DFT results

Crystal & Symmetry & Case & Theory & Average nearest-neighbor distance [angstrom] & Film thickness (nucleus to nucleus) [angstrom] & Minimum interatomic distance [angstrom] \\
\hline
wurtzite AlP(10-10) surface & P6_3mc & 13.4 Å film & r²SCAN & 2.328 & 11.51 & 2.241 \\